Calculated properties

crystal; system; theory; formation energy with Fermi level in mid gap [eV]
chalcopyrite AgInTe₂; Ag-on-In antisite defect, in the growth regime where the defect forms most readily; r2SCAN+rVV10 with HSE06 band edges; 0.87